Computed values

Q: What does r²SCAN+rVV10 give for the reaction O-H* + Si(OH)(OtBu)3 → O-Si(OH)(OtBu)2* + tBuOH (Si(OH)(OtBu)3 = tris(tert-butoxy)(hydroxy)silane) on amorphous SiO2 with 4.1 OH/nm² (1.45 nm² cell) (remark: one patch of a glass that a learned potential made; the slab has a lower form)?
A: The length of the new Si-O bond in the product is 1.63 Å.